Computed values

formula  space group  system  theory  result
Ga2AlB2N5  R3m  at 3 GPa  GGA-PBEsol  calculated Eg (direct) 3.337 eV
HfV₂C₂  R3̄m, rhombohedral  uniaxially strained by +3% along [112̄0]  GGA-PBEsol  electronic density of states near the Fermi level (within about 0.2 eV) 0.455 states/eV per atom; strain energy 10.91 meV per atom; longitudinal stress in uniaxial tension (+) or compression (−) 10.21 GPa